{"compound": "W2C", "space_group": "P-31m", "system": "Au migration by the vacancy mechanism, on W's site, paired with a vacancy of W", "method": "r2SCAN", "Bader charge of Au (in the lowest state) [e]": -0.44, "magnetic moment of Au (in the lowest state) [μB]": 0, "relaxation volume (in the lowest state) [Å³]": 1.1, "shortest Au-C distance (in the lowest state) [Å]": 2.03, "shortest Au-W distance (in the lowest state) [Å]": 2.63}
{"compound": "bare Au(111)", "system": "surface Au atom (bonded to 9 Au, and to Al of the adsorbate; 0.1 Å above the adsorbate-free surface's top heavy atom; one of 2 alike) beside the adsorbed product of the step AlMe3 → AlMe2* + Me*, coverage 0.86 per nm²", "method": "r2SCAN on r2SCAN+rVV10 geometries", "remark": "the real surface's full reconstruction is left out; the product may have lower forms", "Bader charge of Au (ground state) [e]": -0.35, "Bader charge of Au (with the core hole, counting its charge) [e]": -0.04}